Calculated properties

We ran rev-vdW-DF2 on HfH(NH2)CpCl adsorbed on Hf/N-terminated HfN(100) and found that its longest C-C bond length within the adsorbate is 1.43 Å, its Hf-Cl bond length within the adsorbate is 2.60 Å, its Hf-H bond length within the adsorbate is 1.99 Å and its Hf-N bond length within the adsorbate is 2.25 Å.

We ran rev-vdW-DF2 on Rh(hfac)(CO)2 adsorbed on Rh(111) precovered with 2.5 CH3 per nm² (1.57 nm² cell, hfac: hexafluoroacetylacetonate) (remark: the search may have missed a lower arrangement of the layer) and found that its longest C-C bond length within the adsorbate is 1.54 Å and its longest C-F bond length within the adsorbate is 1.36 Å.

When Ru(acac)3 adsorbed on Ru(0001) precovered with 15.7 Zn per nm² (1.59 nm² cell, acac: acetylacetonate) is calculated with rev-vdW-DF2, the longest C-C bond length within the adsorbate is 1.51 Å, the longest Ru-O bond length within the adsorbate is 2.02 Å and the longest C-O bond length within the adsorbate is 1.29 Å.